Calculated properties

Formula, Space group, Method, max. atomic moment [μB], Js [T], Energy of the lowest non-ferromagnetic order relative to the ferromagnetic state [meV per magnetic atom]
Zn₁₁Fe₆Sn₆O₃₂, "R32, rhombohedral", r²SCAN+U, 4.01, 0.00, -2